Simulation summary

At the PBEsol0 level, monoclinic Sn2Ge3STe4 (space group No. 8) shows a 50th-percentile optical transition energy of 3.020 eV.
At the DFT (r2SCAN) level, a B_C center in trigonal Ta2Mo2CN (space group No. 164) (site fraction 1/4) shows an energy of substitution of 0.37 eV.
At the HSEsol level, an Ir_Mg^0 center in tetragonal MgNb2Ir3 (space group No. 123) (periodic cell with 24 atoms) shows an electronic DOS in a window of about ±0.4 eV centered on the Fermi energy of 0.725 states/eV per atom.
According to hybrid DFT (HSE06), a tetragonal Rh4NiIn5(110) slab (space group No. 123) (6.6 Å thick layer) has a workfunction of 4.45 eV.
At the DFT (PBEsol) level, an O_i^0 center in tavorite LiNiSO4F (periodic cell with 32 atoms) shows a calculated energy of the lowest unoccupied state relative to the highest occupied state of 0.664 eV.
At the DFT (r2SCAN) level, a monoclinic CoPdAu2Sn4(010) slab (space group No. 12) (4.1 Å thick layer) shows a workfunction of 4.58 eV.
At the DFT (PBEsol) level, a slab cut parallel to the (001) plane of Ag8Cu (parent-cubic {311} orientation, thickness of about 11 Å, with replacement of the outermost silver by zinc) shows a mean nearest-neighbour (NN) spacing of 2.671 Å, a thickness between the outermost atoms of 8.747 Å and a shortest interatomic distance between a substituted site and the remainder of the film of 2.647 Å.
At the MVS level, a Sr_Rb center (site 1 of 2) in rhombohedral Rb2InBiBr6 (space group No. 146) (site fraction 1/6) shows a net μ_spin per cell of 1.004 μ_B and a maximum atom-resolved spin moment of 0.476 μ_B.
At the r2SCAN+SOC level, a chalcopyrite Ga0.5Al0.5As(110) slab (18.0 Å thick layer) (remark: doubtful: it includes the strain energy of another functional's geometry) shows a surface energy γ of 0.80 J m-2.
According to DFT (PBEsol), a V_Al^0 center (site 3 of 3) in tetragonal La2CoAl8 (space group No. 123) (periodic cell with 33 atoms) has an electronic DOS in a window of about ±0.4 eV centered on the Fermi energy of 0.428 states/eV per atom.
According to BEEF-vdW, tetragonal MnNi3 (space group No. 139) (remark: not the ground state) has a net magnetization of 1.15 μ_B/atom. Experiment gives MnNi3 (phase not stated) a saturation moment per atom of 1.02 μB.
According to DFT (PBEsol), triclinic CoNiPt2 (space group No. 2) has an enthalpy of formation of -0.06 eV atom⁻¹.
At the DFT (r2SCAN) level, the (001) surface of YRh4Ge2 (space group P42/mnm) (7.7 Å film) shows an electronic DOS in a window of about ±0.2 eV centered on the Fermi energy of 0.889 states/eV per atom.
At the DFT (r2SCAN) level, O substituting for Br in a sheet of ScBr3 (1 in 24) shows a workfunction of 7.64 eV.
According to hybrid DFT (HSE06), a slab cut parallel to the (100) plane of ScHfIr2 (parent-cubic {110} orientation, thickness of about 9 Å, with replacement of the outermost iridium by copper) has a workfunction of 3.54 eV.
According to hybrid DFT (HSE06), a neutral Am vacancy in AmCl3 (space group P63/m) (24-atom cell) has a net μ_spin per cell of 27 μ_B and a maximum atom-resolved spin moment of 5.588 μ_B.
At the DFT (r2SCAN) level, a Bi_Sc^0 center (site 3 of 3) in orthorhombic Sc4BiSe3 (space group No. 47) (periodic cell with 32 atoms) shows a mean radial displacement of the defect's first coordination shell (positive outward) of 0.147 Å and a largest displacement of a host atom of 0.515 Å.
According to DFT (r2SCAN), a 2D sheet of Te2As2Se has a lattice parameter a of 3.964 Å and a thickness between the outermost atoms of 6.590 Å.
According to DFT (PBEsol), a rhombohedral Al5PAsSb3(11-20) slab (space group No. 160) (6.3 Å thick layer) (remark: doubtful: the gap is so narrow that the bands may be crossed or inverted) has a calculated lowest direct bandgap of 0.054 eV.
At the DFT (r2SCAN) level, a K_Ba center in orthorhombic BaMgLa2O5 (space group No. 71) (site fraction 1/5) shows a lattice parameter a of 3.902 Å, a b of 6.067 Å, a length of lattice vector c of 11.86 Å, an avg. dopant–NN distance (10 neighbors) of 3.087 Å and a volume change per atom of 0.146 %.
At the HSE12s level, a Fe_Co center in monoclinic ScCoTiSi2 (space group No. 12) (site fraction 1/6) shows an electronic DOS in a window of about ±0.4 eV centered on the Fermi energy of 0.314 states/eV per atom.
At the MS0 level, vanadium at the chromium position in cubic Cr2Rh (space group No. 227) (site fraction 1/16) shows an electronic DOS in a window of about ±0.4 eV centered on the Fermi energy of 0.711 states/eV per atom.
At the hybrid DFT (HSE06) level, a Zr_Ti center in LiNbO3-type zinc metatitanate (site fraction 1/8) shows a calculated maximum bandgap in the neighbourhood of the Fermi energy of 4.697 eV and a calculated energy of the lowest unoccupied state relative to the highest occupied state of 4.697 eV. Experimentally, undoped ZnTiO3 (R-3) has a band gap of 3.1 eV.
According to DFT (PBEsol), orthorhombic EuCrO3 (remark: not the ground state) has an enthalpy of formation of -2.62 eV atom⁻¹.